Within r²SCAN, GeSnO₄ (#5) is found to have a calculated VBM–CBM gap of 3.0 eV.
The (111) surface of AuCu3-type YIn3 (Pm-3m) (10.7 Å film) was studied in DFT-LDA (remark: doubtful), where its DOS within ~0.2 eV of EF equals 0.527 states/eV per atom.
antifluorite dimagnesium germanide(111) (slab thickness = 7.3 Å) was studied in PW91, where its EA equals 2.7 eV.
Within GGA-PBEsol, FeCoSi₄(112̄0) (#166) (slab thickness = 5.7 Å) (remark: doubtful) is found to have a mean nearest-neighbour distance of 2.278 Å, an extent of the slab's atomic coordinates along the surface normal of 3.917 Å and a closest atom–atom distance of 2.250 Å.
ScInGaAlN₄ (#10) was studied in MACE-MPA-0 (machine-learned potential), where its maximum phonon frequency at Γ (simulation cell) equals 589.3 1/cm and its formation energy referenced to the P2/m phases of ScIn₂AlN₄ and ScGa₂AlN₄ equals -10.36 meV/atom.
CuPt-ordered GaAlAs₂(112̄0) (#160) (slab thickness = 8.0 Å) was studied in DFT-LDA (remark: doubtful: it includes the strain energy of another functional's geometry), where its γ_surf equals 0.9 J/m2.
A neutral missing sulfur atom (VS) (site 1 of 3) in HfSnS₃Se (#156) (supercell size: 24 atoms) was studied in PBEsol0, where its calculated largest spacing between adjacent energy levels near the Fermi level equals 1.968 eV and its calculated electronic gap between occupied and empty levels equals 1.968 eV.
InGaSe₂ (#8) was studied in PBE+D3(BJ), where its lattice constant a equals 16.48 Å, its lattice parameter b equals 3.900 Å, its unit-cell parameter c equals 6.804 Å, its theoretical density equals 5.258 g/cm3, its mean nearest-neighbour distance equals 2.531 Å and its cell angle beta (conventional cell) equals 98.29 deg.
PbSi₂Ge₃ (#44) was studied in GGA-PBE (remark: doubtful: it includes the strain energy of another functional's geometry), where its formation energy per atom equals 0.2 eV/atom.
A mercury dopant on a gallium site (HgGa) (next to 1 Ga and 3 Se) in Ga₂SeS (#187) (site fraction 1/16) was studied in DFT-LDA, where its calculated largest spacing between adjacent energy levels near the Fermi level equals 0.432 eV and its calculated electronic gap between occupied and empty levels equals 0.000 eV.
Within MACE-MPA-0 (machine-learned potential), PdAg₂(100) (#12) (slab thickness = 12.7 Å) is found to have a γ_surf of 1.2 J/m2.
Within r²SCAN, the (010) surface of TiW (Cmmm) (11.3 Å film) is found to have a DOS within ~0.2 eV of EF of 1.303 states/eV per atom.
A rubidium dopant on a barium site (RbBa) in BaAl₄ (#139) (site fraction 1/5) was studied in GGA-PBEsol, where its DOS within ~0.4 eV of EF equals 0.280 states/eV per atom.
Within r²SCAN, NbWCr₂N₂(100) (#129) (slab thickness = 6.0 Å) (remark: doubtful) is found to have a WF of 4.2 eV.
Within SevenNet-l3i5 (machine-learned potential), SnHfGe₂O₈ (#3) is found to have a modulus of rigidity (Hill average) of 87.79 GPa, a VRH Young's modulus of 228.5 GPa, a maximum phonon frequency at Γ (simulation cell) of 736.5 1/cm, a formation energy referenced to the P2 phases of SnGe₃O₈ and SnHf₃O₈ of 34.61 meV/atom, a Poisson's ratio (Voigt–Reuss–Hill average) of 0.301 and a speed of sound (longitudinal, polycrystalline) of 6.555 km s⁻¹.
TaNbN2 (Cm) was studied in LAK, where its DOS within ~0.4 eV of EF equals 0.050 states/eV per atom.